Computed values

With rev-vdW-DF2, we obtain for SiCl adsorbed on Rh(111) precovered with 15.9 Si per nm² (1.01 nm² cell) (remark: this method missed its lab check on clean surfaces) a ΔE_f (vs. SiH₄(g), HCl(g), H₂(g)) of -1.23 eV and a shift in adsorption energy vs. the clean surface (positive if weaker) of 1.64 eV.